A Se dopant on an As site (Se_As) in trigonal In₂GaP₂As in P3̄m1, trigonal (substitution level 1/4) was studied in r2SCAN, where its substitutional energy equals -1.19 eV.